Simulation summary

[LDA] In2TeS, sheet (remark: doubtful: it includes the strain energy of another functional's geometry): energy of mixing from InTe and InS as such sheets = 11.20 meV/atom